When nitrogen incorporated in place of oxygen in an amorphous InGaZnO4 network quenched at 270 kelvin per picosecond (at an O site with original bond lengths of 1.89, 1.95 and 2.10 Å (Zn–O) and 2.17 Å (In–O)) is calculated with r2SCAN (remark: a learned potential made the glass; not checked against measurements, and a related check on crystals missed; a single hole may be bound too weakly; one site in one model), the transition level ε(+/0) measured down from the CBM is 0.76 eV, the transition level ε(0/-) measured down from the CBM is 0.84 eV, the transition level ε(+/0) measured from the VBM is 0.57 eV and the transition level ε(0/-) measured from the VBM is 0.49 eV.